Calculated properties

r2SCANh run on BaB2SnO6 (space group R-3, rhombohedral) finished: calculated minimum direct band gap = 5.837 eV
MACE-MPA-0 (machine-learned potential) run on InAl4P5 (space group I-4m2, tetragonal) finished: formation energy = -0.54 eV per atom